Simulation summary

Zr$_3$S$_2$Se$_4$ (space group R3, no. 146) | DFT-LDA | mean electron mass 0.51 m_e
Sr$_2$CaO$_3$ (space group P$\bar{3}$m1, no. 164) | HLE17 | mean electron mass 0.61 m_e
Li3AgSi2O6 (space group P21) | DFT (r2SCAN) | mean electron mass 0.56 m_e
BeZnGe$_2$N$_4$ (space group I$\bar{4}$, no. 82) | DFT (PBEsol) | mean electron mass 0.25 m_e
AuTaF$_6$ (space group P4$_2$/mcm, no. 132) | DFT (PBEsol) | mean electron mass 0.67 m_e
Zn5Hg3S8 (space group P3m1) | DFT (r2SCAN) | mean electron mass 0.14 m_e
LuScO$_3$ (space group P2$_1$/m, no. 11) | DFT (r2SCAN) | mean electron mass 1.30 m_e
Ba$_3$Mg$_2$CdO$_6$ (space group C2, no. 5) | DFT (r2SCAN) | mean electron mass 0.47 m_e
Ac$_2$Lu$_2$TeS$_5$ (space group Amm2, no. 38) | r²SCAN+D3(BJ)-ATM | mean electron mass 0.45 m_e
AgAlCl$_4$ (space group I$\bar{4}$, no. 82) | DFT (PBEsol) | mean electron mass 0.46 m_e
NaCdIrH$_6$ (space group F$\bar{4}$3m, no. 216) | SCAN | mean electron mass 0.57 m_e
LiAlSe2 (space group R-3m) | DFT (PBEsol) | mean electron mass 0.40 m_e
Rb$_3$SeO$_4$F (space group P$\bar{4}$3m, no. 215) | DFT (r2SCAN) | mean electron mass 0.56 m_e
CaAl2S4 (space group I422) | DFT (PBEsol) | mean electron mass 0.48 m_e
Be$_5$SSe$_4$ (space group R3m, no. 160) | DFT (PBEsol) | mean electron mass 0.35 m_e
InBi$_3$Sb$_4$O$_{12}$ (space group P1, no. 1) | DFT (r2SCAN) | mean electron mass 0.89 m_e
YGaV$_2$O$_8$ (space group I$\bar{4}$, no. 82) | r²SCAN+D3(BJ)-ATM | mean electron mass 3.53 m_e
In$_2$LuAlSe$_5$S (space group P1, no. 1) | DFT (PBEsol) | mean electron mass 0.12 m_e
CsNa$_2$As (space group Fm$\bar{3}$m, no. 225) | DFT (PBEsol) | mean electron mass 0.07 m_e
BaMgAsBr (space group P4/nmm) | hybrid DFT (HSE06) | mean electron mass 0.31 m_e
SnAs2Te4 (space group R-3m) | DFT (r2SCAN) (remark: doubtful: the gap is so narrow that the bands may be inverted) | mean electron mass 0.05 m_e
RbCdInBr$_6$ (space group P312, no. 149) | DFT (r2SCAN) | mean electron mass 0.59 m_e
Sc2YAlN4 (space group P3m1) | DFT (r2SCAN) | mean electron mass 0.37 m_e
Ca2CrMoO8 (space group I-4m2) | DFT (PBEsol) | mean electron mass 1.72 m_e
RbK4AuP2 (space group R-3m) | DFT (PBEsol) | mean electron mass 0.26 m_e
CdIn2SiAs2P2 (space group Fmm2) | DFT (r2SCAN) | mean electron mass 0.08 m_e
KIBr$_2$ (space group R$\bar{3}$m, no. 166) | DFT (PBEsol) | mean electron mass 0.73 m_e
K3InNb2O8 (space group P-3m1) | r²SCAN+D3(BJ)-ATM | mean electron mass 1.02 m_e
Ag$_2$HgGeS$_3$Te (space group Cm, no. 8) | hybrid DFT (HSE06) | mean electron mass 0.13 m_e
Mg$_3$ZnS$_3$Te (space group Pm, no. 6) | r²SCAN+rVV10 | mean electron mass 0.24 m_e
Cd$_2$Zn$_3$Te$_5$ (space group I$\bar{4}$m2, no. 119) | SOGGA | mean electron mass 0.08 m_e
KIrSe$_2$ (space group P$\bar{3}$m1, no. 164) | DFT (PBEsol) | mean electron mass 0.35 m_e